First-principles data

free-standing defect-free graphene with one In adatom, at 4% biaxial tensile strain, where the adatom comes to rest / r2SCAN+rVV10 (remark: the spin state depends on the k-mesh) / μ_In (Hirshfeld): 0.00 Bohr magnetons / total magnetic moment: 0.0 Bohr magnetons